Compound; Case; Method; Remark; Result
reaction AlCpCl* → AlCl* + (Cp)* on Al-terminated γ-TiAl(110); -; RPBE//rev-vdW-DF2; this method puts whole depositions too far uphill; reaction energy with each species adsorbed separately 0.15 eV
aqueous conversion of [Ga(C4H3O6)(H2O)3] (octahedral, singlet, ligand bound by 1 alcohol O and 2 carboxyl O, protonated at alcohol O) to [Ga(C4H4O6)(OH)(H2O)3] (octahedral, singlet, ligand bound by 1 alcohol O and 1 carboxyl O, protonated at alcohol O and carboxyl O); "balanced by liquid water; ligand, in any protonation state: L-tartrate"; LC-ωPBE-D3(BJ)/SMD//B3LYP-D4 with no outer waters; not checked against measurements; ΔG⦵ at 25 °C 11.8 kJ mol⁻¹
a-SiO2 with 4.1 F/nm²; ligand transfer F* + SiCl4 → Cl* + SiFCl3, which hands Cl to a top Si atom (originally bonded to 3 O and 1 F), surface area of 1.45 nm² per cell; RPBE//r²SCAN+rVV10; "not checked against measurements; one patch of a glass that a learned potential made"; "E_ads before reaction (negative = bound) 0.40 eV; reaction energy at infinite separation of both reactants and products 0.06 eV; ΔE_rxn (separated reactants → adsorbed products, before desorption) 1.71 eV; reaction energy of the product desorption step -1.65 eV"
a-InGaZnO (In:Ga:Zn = 2:1:1); "O vacancy (charge +1; the missing O was bonded to 1 In, 1 Ga and 1 Zn; nearest metals Zn at 1.7 Å, Ga at 2.0 Å, In at 2.2 Å, Ga at 2.8 Å and Zn at 3.5 Å)"; HSE06 on r²SCAN geometries; "not checked against measurements; a learned potential made the glass; it may ionize in a larger cell; this form is never the stable one in HSE06"; "standard deviation of the full EPR spectrum due to In, Ga and H hyperfine splittings 61.9 mT; standard deviation of the full EPR spectrum due to In, Ga and H hyperfine splittings excluding the largest-contributing nucleus 11.0 mT; participation ratio (PR) of the spin density as a fraction of a roughly 170-atom cell 0.050"